First-principles data

When dissociation of adsorbed CH2CHCHC into CHCHCHC* and H* on Si-terminated t-WSi2(112) (tetragonal) is calculated with harmonic transition-state theory on r2SCAN+rVV10//rev-vdW-DF2 (remark: the same calculation in rev-vdW-DF2 missed its lab check on barriers; the surface itself rearranges), the log10 of the forward rate coefficient in s⁻¹ at 200 °C is -1.9, the log10 of the forward rate coefficient in s⁻¹ at 300 °C is 0.7 and the log10 of the forward rate coefficient in s⁻¹ at 400 °C is 2.5.

When wurtzite GaN with Be on 12.5% of the cation sites and compensating vacancies on 4.17% of the N sites (stress-free, one quasi-random Ga42Be6N46 cell) is calculated with DFT-PBEsol (remark: not checked against measurements), the low-frequency dielectric constant for E ⊥ c, clamped cell is 9.85 and the ε∥(0) for E ∥ c at fixed strain is 10.82.

When AlH2 on Al-terminated Al3Ti(110) is calculated with rev-vdW-DF2, the shortest adsorbate-surface Al-Al bond length is 2.65 Å, the minimum adsorbate–surface Al–Ti distance is 2.66 Å, the minimum adsorbate–surface H–Al distance is 1.73 Å and the max. Al-H bond length (adsorbate) is 1.83 Å.

When an O atom (bonded to 2 In and 1 Zn; 3.36 Å from the defect) at an O vacancy (charge 0; the missing O was bonded to 1 In, 1 Ga and 2 Zn; nearest metals Zn at 1.8 Å, Ga at 1.9 Å, In at 2.0 Å, Zn at 2.5 Å and Zn at 3.7 Å) in amorphous InGaZnO4 cooled from the melt at 270 K/ps is calculated with LAK on r2SCAN geometries (remark: such values missed their lab check; a learned potential made the glass), the ¹⁷O C_Q is 4.98 MHz.

When Cl-saturated Si(111) (one Cl bonded to each top Si atom) after 6.9 Cl per nm² has been adsorbed (1.15 nm^2 surface supercell) is calculated with HSE06//r2SCAN+rVV10 (remark: a rebuilt layer, which a real surface needn't reach; r2SCAN+rVV10 missed its lab check on level shifts), the ΔV_vac relative to the unmodified surface, referenced to the bulk-like potential in the slab interior is 0.30 eV.

We ran rev-vdW-DF2 on WCl6 on the bare ruthenium (0001) surface (adsorbed without dissociation, 0.99/nm²) (remark: the same calculation in r2SCAN+rVV10 missed its lab check; at best metastable, as a reacted form is lower in r2SCAN+rVV10) and found that its adsorption energy, defined as E(adsorbate/surface) − E(surface) − E(free adsorbate) is -3.40 eV.

When the reaction B-C + H2 → B-H + H-C of one molecule with one B-C bond in a-SiBCN (8 at.% H, Si28B24N54C8H10 supercell) (attack on B (linked to 2 N, 1 C) with C leaving (linked to 2 B, 2 Si, at 99°/111°/118° to the breaking bond), for one representative linkage of 1.55 Å) is calculated with r2SCAN+rVV10 (remark: not checked against measurements; the glass is a bond-switching model; this glass's gap and easiest reactions may be those of defects), the insertion energy of the intact molecule from the gas phase to a site beside the bond in the empty glass is -0.12 eV.

We ran ωB97M-V//ωB97X-D3(BJ) on the gas-phase dissociation AsCl2(OEt)⁺ → AsCl2 + OEt⁺ (rearranged) (remark: not checked against measurements; the ion is at best metastable) and found that its dissociation energy at 0 K is -0.46 eV.

When the gas-phase reaction MoCl5 + Si(NH2)(OSiH3)3 → Mo(NHSi(OSiH3)3)Cl4 + HCl (second reactant: a molecular model of an amino group on oxide; surface modeled: silicon oxynitride) is calculated with transition-state theory with Eckart tunneling on PBE0-D3(BJ)//ωB97X-D3(BJ) (remark: not checked against measurements), the common logarithm of the high-pressure limiting rate coefficient in cm³ molecule⁻¹ s⁻¹ at 100 °C is -17.5, the common logarithm of the high-pressure limiting rate coefficient in cm³ molecule⁻¹ s⁻¹ at 200 °C is -17.4, the common logarithm of the high-pressure limiting rate coefficient in cm³ molecule⁻¹ s⁻¹ at 300 °C is -17.4 and the common logarithm of the high-pressure limiting rate coefficient in cm³ molecule⁻¹ s⁻¹ at 400 °C is -17.3.

We ran HSE06 on r2SCAN+rVV10 geometries on P42/nmc-phase ZrO2 whose cation sites are 3.12% Ba and whose O sites are 1.56% vacant, the vacancies compensating the dopant (εxx = εyy = -1% referred to the polar phase's (111) plane, this phase's own lowest-energy orientation, one SQS realization, Zr31BaO63) (remark: not checked against measurements) and found that its HOMO energy relative to the polar Pca2_1 film, anion-aligned is -0.05 eV and its conduction-band offset relative to the polar Pca21 film (anion-aligned) is 0.20 eV.

When the reaction PhPO3H2 → C6H6O3P* + H* (by O-H scission; PhPO3H2 = phenylphosphonic acid) on clean (110) facet of Mo (simulation cell cross-section 1.12 nm²) is calculated with r2SCAN+rVV10, the dTS(O–H) of the bond cleaved in the reaction is 1.18 Å, the lower bound on ν_imag of the transition state is 1062 cm-1 and the zero-point energy difference between the transition state and the separated reactants is -0.28 eV.

When N2O on β-Si3N4(0001) with surface coverages of 6.0 NH2/nm² and 6.0 NH/nm² (adsorbed without dissociation, 0.67/nm²) is calculated with HSE06-D3//r2SCAN+rVV10 (remark: not checked against measurements), the adsorption energy, defined as E(adsorbate/surface) − E(surface) − E(free adsorbate) is -0.24 eV.